We ran r2SCAN+rVV10 on SiH3(NEt2) adsorbed on bare Mo(110) (intact molecule, surface coverage 0.89 nm^-2) (remark: at best metastable, as a reacted form is lower in r2SCAN+rVV10) and found that its shortest bond from adsorbate Si to surface Mo is 2.54 Å, its shortest bond from adsorbate N to surface Mo is 2.33 Å, its shortest bond from adsorbate H to surface Mo is 1.81 Å, its largest change in Si-H bond length on adsorption is 0.227 Å, its largest change in Si-N bond length on adsorption is 0.129 Å and its largest change in C-N bond length on adsorption is 0.029 Å.